r2SCAN run on Mg3ZnInAsSe4(11-26) surface [R3m, no. 160] (remark: may be polar) finished: γ_surf = 0.7 J/m2
r2SCAN run on TaPt2(010) surface [Cmcm, no. 63] finished: γ_surf = 1.9 J/m2
r2SCAN run on Sc3TcC4(100) surface [Immm, no. 71] finished: γ_surf = 2.3 J/m2
r2SCAN+rVV10 run on Be2SiTe4 [I-4], (213) surface (remark: may be polar) finished: γ_surf = 0.6 J/m2
r2SCAN run on Mg2Ti3O8(100) surface [P1, no. 1] finished: γ_surf = 1.4 J/m2
r2SCAN+rVV10 run on BeGaAsTe [P3m1], (11-20) surface finished: γ_surf = 0.7 J/m2
r2SCAN run on CdSnP8 [P-1], (-111) surface finished: γ_surf = 0.3 J/m2
r2SCAN run on LaMg3 [Fm-3m], (110) surface finished: γ_surf = 0.9 J/m2
r2SCAN run on Sr2ZnF2(105) surface [I4/mmm, no. 139] finished: γ_surf = 0.6 J/m2
r2SCAN run on Pb4La4Ti7O24(10-10) surface [P3, no. 143] finished: γ_surf = 1.1 J/m2
r2SCAN run on Nd4Zn12PbSnGe4 [Pmm2], (131) surface finished: γ_surf = 0.8 J/m2
r2SCAN run on BaMgPdPtO6(10-13) surface [P-31m, no. 162] (remark: may be polar) finished: γ_surf = 1.3 J/m2